Calculated properties

vdW-DF3-opt2 run on Hg(NH₂)Cl [Pmma] finished: crystal density = 5.55 g/cm^3, decomposition energy (negative if stable) = 130 meV per atom; vs lab value: Hg(NH2)Cl (phase not stated): density = 5.38 g/cm³ (298 K)
r²SCAN+rVV10 run on Cs2PdTe2 [Pmmn] finished: crystal density = 5.58 g/cm^3, decomposition energy (negative if stable) = -31 meV per atom, E_coh per atom = 3.19 eV atom⁻¹
r²SCAN+U+rVV10 run on V₂O₅ [P4/n] finished: crystal density = 3.58 g/cm^3, decomposition energy (negative if stable) = -57 meV per atom; vs lab value: V2O5 (orthorhombic, Pmmn): density = 3.36 g/cm³
r²SCAN run on KNa₄Pt₇Cu₃ [C2/m] finished: crystal density = 10.82 g/cm^3, decomposition energy (negative if stable) = 29 meV per atom, E_coh per atom = 4.07 eV atom⁻¹, density of states at the Fermi level = 0.37 per eV per atom
r²SCAN run on Cu₃AuO₄ [P2/m] finished: crystal density = 7.96 g/cm^3, decomposition energy (negative if stable) = 79 meV per atom, E_coh per atom = 3.86 eV atom⁻¹, density of states at the Fermi level = 0.03 per eV per atom
r²SCAN run on CaIrSi [P4/nmm] finished: crystal density = 7.33 g/cm^3, decomposition energy (negative if stable) = 34 meV per atom, E_coh per atom = 5.50 eV atom⁻¹, density of states at the Fermi level = 0.47 per eV per atom
r²SCAN run on Mg₂Pt₃O₆(OH)₄ [R3̄] finished: crystal density = 4.98 g/cm^3, decomposition energy (negative if stable) = 78 meV per atom, E_coh per atom = 4.30 eV atom⁻¹
r²SCAN+rVV10 run on InTaF₈ [Cmmm] finished: crystal density = 5.74 g/cm^3, decomposition energy (negative if stable) = 80 meV per atom, E_coh per atom = 4.96 eV atom⁻¹
r²SCAN+rVV10 run on KNaAgSeCl [Cmc2₁] finished: crystal density = 3.67 g/cm^3, decomposition energy (negative if stable) = 60 meV per atom, E_coh per atom = 3.14 eV atom⁻¹
r²SCAN run on YHfTi2Ta3N10 [Amm2] finished: crystal density = 8.34 g/cm^3, decomposition energy (negative if stable) = 90 meV per atom, E_coh per atom = 6.86 eV atom⁻¹
r²SCAN run on CuAl₂Hf₂N₅ [R3̄m] finished: crystal density = 7.64 g/cm^3, E_coh per atom = 6.25 eV atom⁻¹
r²SCAN run on Y₃MnSi₅ [P6̄2m] finished: crystal density = 4.46 g/cm^3, decomposition energy (negative if stable) = 46 meV per atom, E_coh per atom = 4.99 eV atom⁻¹, density of states at the Fermi level = 0.26 per eV per atom